Calculated properties

HSEsol predicts that rhombohedral YInAl<sub>2</sub>O<sub>6</sub> in #155 has a theoretical energy gap of 3.74 eV. PET-OMat-S (machine-learned potential) gives orthorhombic ordered Sc<sub>0.5</sub>In<sub>0.5</sub>N in #59 a polycrystalline shear modulus in the Voigt-Reuss-Hill approximation of 100.9 GPa, a VRH-averaged elastic modulus E of 254.4 GPa, a Poisson's ratio (Hill) of 0.261, a longitudinal wave speed c<sub>L</sub> in a polycrystal of 7.008 km s⁻¹, a transverse sound velocity v<sub>t</sub> of the polycrystalline aggregate of 3.986 km s⁻¹ and a θ<sub>D</sub> from elastic constants of 571.8 K. PW91 predicts that the (111) surface of La3Ga in Pm-3m (14.3 Å film) (remark: doubtful: it includes the strain energy of another functional's geometry) has a surface energy σ of 0.72 J m⁻². PBEsol+D3(BJ) gives a (11-20)-oriented trigonal ordered Hg<sub>0.5</sub>Zn<sub>0.5</sub>Se<sub>0.5</sub>Te<sub>0.5</sub> surface in #156 (10.8 Å slab) a theoretical direct gap E<sub>g</sub>,dir of 0.840 eV. DFT-PBE predicts that the (010) surface of TiAl in C2/m (7.3 Å film) (remark: doubtful: it includes the strain energy of another functional's geometry) has a surface energy σ of 1.96 J m⁻². DFT-PBE predicts that a (010)-oriented monoclinic TaNbO<sub>5</sub> surface in #8 (5.8 Å slab) (remark: doubtful: it includes the strain energy of another functional's geometry) has a surface energy σ of 0.59 J m⁻². PBE+D3(BJ) predicts that Cd2HgCl6 in C2/m has an average layer spacing d<sub>avg</sub> of 5.820 angstrom. DFT-PBE gives a (100)-oriented orthorhombic HfWO<sub>4</sub> surface in #65 (10.2 Å slab) a WF of 4.73 eV. DFT-PBE gives the (110) surface of zinc-blende SnC in F-43m (7.1 Å film, hydrogen-capped) a conduction band minimum below the vacuum level of 2.26 eV. DFT-PBE gives a (110)-oriented tetragonal Ti<sub>2</sub>Ag surface in #139 (10.4 Å slab) a ⟨d<sub>NN</sub>⟩ of 2.781 angstrom, a height difference between the highest and lowest nuclei in the film of 8.240 angstrom and a minimum nearest-neighbour distance of 2.716 angstrom. DFT-PBEsol gives monoclinic ordered In<sub>0.25</sub>Ga<sub>0.25</sub>Al<sub>0.5</sub>Sb<sub>0.5</sub>As<sub>0.5</sub> in #6 a mass density of 4.831 g/cm^3, a ⟨d<sub>NN</sub>⟩ of 2.551 angstrom, a lattice parameter a of 7.341 angstrom, a lattice parameter b of 4.266 angstrom, a cell length c of 7.356 angstrom and an angle β between the conventional lattice vectors a and c of 109.5 degrees. revPBE gives a (100)-oriented tetragonal AgAuSn surface in #107 (9.2 Å slab) a theoretical energy gap of 0.00 eV. rev-vdW-DF2 predicts that the neutral selenium self-interstitial (Se<sub>i</sub>) in trigonal NbSeTe in #156 (supercell size: 36 atoms, reference: pure elements) (remark: doubtful: it includes the strain energy of another functional's geometry) has an E<sub>form</sub> of 2.22 eV. mBJ predicts that Bi substituting for Si (site 2 of 2) in GeSi5N8 in I-4 (1 in 20) has a total spin moment m<sub>s</sub> of the cell of 1 μB and a largest atomic spin magnetic moment of 0.172 μB. DFT-PBE gives HfTiV2O8 in Pm a mean density of states in a window of roughly ±0.4 eV centred on E<sub>F</sub> of 0.209 states/eV per atom, a near-E<sub>F</sub> spin polarization of 82.89 %, a largest atomic spin magnetic moment of 1.025 μB and a TiVO<sub>4</sub>–HfVO<sub>4</sub> mixing energy (Pmc21 endmembers as reference) of -0.825 meV per atom. revPBE gives the (0001) surface of C40 NbSi2 in P6222 (4.4 Å film) a WF of 4.23 eV. When NbSi2 (P6222) is measured, the work function is 4.18 eV (298 K). DFT-PBEsol gives a (100)-oriented orthorhombic GaAl<sub>2</sub>P<sub>3</sub> surface in #44 (5.8 Å slab) an ionization potential of 5.58 eV. DFT (LDA) predicts that a neutral Ti vacancy (site 1 of 2) in KLaTi2O6 in Cm (30-atom cell) has a total spin moment m<sub>s</sub> of the cell of 3.999 μB and a largest atomic spin magnetic moment of 0.610 μB. DFT-r2SCAN gives a carbon substitutional on nitrogen (C<sub>N</sub>) (site 3 of 3) in trigonal GaSc<sub>5</sub>N<sub>6</sub> in #164 (16.7% C doping) (remark: doubtful: the moment doesn't fit the electron count, so bands are partly filled on this k-mesh) a total spin moment m<sub>s</sub> of the cell of 0.723 μB and a largest atomic spin magnetic moment of 0.209 μB. DFT-PBEsol gives a (11-20) film of Ta2BP (about 8 Å thick (on the ordered crystal's own axes), with Al for the outermost B) a WF of 4.74 eV. DFT-r2SCAN gives a (100)-oriented orthorhombic ordered Ga<sub>0.5</sub>Al<sub>0.5</sub>As surface in #31 (6.0 Å slab) a conduction band minimum below the vacuum level of 4.85 eV. DFT-r2SCAN predicts that neutral nitrogen on the scandium site (N<sub>Sc</sub>) (site 2 of 2) in monoclinic Y<sub>2</sub>Sc<sub>3</sub>N<sub>5</sub> in #12 (30 atoms per supercell) has an avg. 1NN radial relaxation around the defect (+ outward, − inward) of 0.153 angstrom and a maximum change in position of a host atom of 0.228 angstrom. DFT-PBE gives orthorhombic ordered In<sub>0.5</sub>Al<sub>0.5</sub>N in #26 (with +0.8% equibiaxial strain parallel to (001) in the ordered crystal's frame) a lattice parameter a of 3.348 angstrom, a lattice parameter b of 5.863 angstrom and a cell length c of 5.399 angstrom. r²SCAN0 predicts that orthorhombic Bi<sub>2</sub>Se<sub>3</sub> in #62 has a theoretical widest DOS gap near the Fermi level E<sub>F</sub> of 2.264 eV and a theoretical occupied-unoccupied gap of 2.264 eV. When Bi2Se3 (tetradymite, R-3m) is measured, the band gap is 0.27 eV (298 K).